Computed values

Crystal	Symmetry	System	Functional	Result
tetragonal CrAlF6	#123	120° spiral spin structure	DFT-PBEsol	mean distance to the closest neighbouring atom 1.823 Å
tetragonal ScVNO	#123	with the lattice vectors of LuVNO	hybrid DFT (HSE06)	mean distance to the closest neighbouring atom 2.240 Å; mean distance between the scandium site and the 6 closest atoms 2.281 Å
tetragonal CaYPd4Si2P2	#99	under uniaxial strain of +3% in the [110] direction, other dimensions fixed	DFT (r2SCAN)	mean distance to the closest neighbouring atom 2.501 Å; minimum distance from Ca to its nearest neighbors 3.083 Å; d_max from Ca to its first coordination shell 3.279 Å
Ba3CaGe2O9	P-3m1	on the lattice of Ba3CaSn2O9	DFT (r2SCAN)	mean distance to the closest neighbouring atom 2.153 Å; mean distance between the germanium site and the 6 closest atoms 1.999 Å
orthorhombic Sn3Ge4Si3	#44	(001) plane strained biaxially by +1.5%, remaining dimensions unchanged	hybrid DFT (HSE06)	mean distance to the closest neighbouring atom 2.552 Å; minimum distance from Si to its nearest neighbors 2.490 Å; d_max from Si to its first coordination shell 2.604 Å
YIn5AlN7	R3m	+2% biaxial strain in the (0001) plane, other dimensions held	DFT (r2SCAN)	mean distance to the closest neighbouring atom 2.327 Å; minimum distance from N to its nearest neighbors 2.216 Å; d_max from N to its first coordination shell 2.383 Å
Au6In2Ge	C2/m	on the lattice of Au6In2Ag	DFT-PBEsol	mean distance to the closest neighbouring atom 2.844 Å; mean distance between the germanium site and the 10 closest atoms 2.877 Å
AgSb2BiSe6	-	isolated sheet	DFT-PBEsol	mean distance to the closest neighbouring atom 2.599 Å; distance between the outermost atomic planes 3.676 Å; cell length a 6.810 Å; mean distance between the antimony site and the 4 closest atoms 2.619 Å